Computed values

| Crystal | Space group | System | Functional | Ionization energy [eV] |
|---|---|---|---|---|
| Mg4Zn3O7(001) surface | #12 | 13.4 Å thick | revPBE | 5.15 |